Simulation summary

When trigonal Zr₃S₂Se₂Te₂ in No. 164 is calculated with r2SCAN+D3(BJ), the density of states within about 0.2 eV of the Fermi energy is 0.137 states/eV per atom.

When tetragonal NiPd₄Fe₄Mn in No. 99 is calculated with MS1, the density of states within about 0.2 eV of the Fermi energy is 0.579 states/eV per atom, the spin polarisation near the Fermi level is -49.00 % and the max. atomic spin moment ms is 3.734 Bohr magnetons.

When cubic Co₂LiSi in No. 225 is calculated with WC, the density of states within about 0.2 eV of the Fermi energy is 0.632 states/eV per atom and the average Fermi velocity is 3.614 10⁵ m/s.

We ran r²SCAN on tetragonal Au₃MnTi₄ in No. 123 and found that its density of states within about 0.2 eV of the Fermi energy is 0.679 states/eV per atom, its spin polarisation near the Fermi level is 6.08 % and its max. atomic spin moment ms is 0.824 Bohr magnetons.

We ran WC on tetragonal Mn₂LaSiGeC in No. 99 and found that its density of states within about 0.2 eV of the Fermi energy is 0.803 states/eV per atom, its spin polarisation near the Fermi level is 1.52 % and its max. atomic spin moment ms is 2.252 Bohr magnetons.

We ran mBEEF on Zr2Ir2Al3Ga in Cm (+1% biaxial strain in the (010) plane) and found that its density of states within about 0.2 eV of the Fermi energy is 0.442 states/eV per atom.

We ran HISS on orthorhombic Ni₂ZnLu₂ in No. 71 (under uniaxial strain of -4.5% in the [100] direction) and found that its density of states within about 0.2 eV of the Fermi energy is 0.478 states/eV per atom, its total energy per atom referenced to zero strain is 11.55 meV atom⁻¹ and its tension-positive uniaxial stress is -4.628 GPa.

We ran vdW-DF-cx on rhombohedral Ga₂Ni₃Se₂ in No. 166 and found that its density of states within about 0.2 eV of the Fermi energy is 0.550 states/eV per atom.

We ran r²SCAN on hexagonal CuTi₆Te₂ in No. 189 and found that its density of states within about 0.2 eV of the Fermi energy is 0.584 states/eV per atom.

When Au2AgSb in P4/mmm (on the lattice of Pd2AgSb) is calculated with MS0, the density of states within about 0.2 eV of the Fermi energy is 0.286 states/eV per atom and the average Fermi velocity is 10.38 10⁵ m/s.

When rock-salt TaC in No. 225 (under biaxial strain of -3.6% in the (111) plane, other dimensions fixed) is calculated with GGA-PBEsol, the density of states within about 0.2 eV of the Fermi energy is 0.283 states/eV per atom, the average Fermi velocity is 10.22 10⁵ m/s, the total energy per atom referenced to zero strain is 78.74 meV atom⁻¹ and the average in-plane stress (tensile positive) is -34.72 GPa.

We ran SOGGA11 on rhombohedral WNb₂HfC₃ in No. 160 (under an applied pressure of 1.5 GPa) and found that its density of states within about 0.2 eV of the Fermi energy is 0.365 states/eV per atom.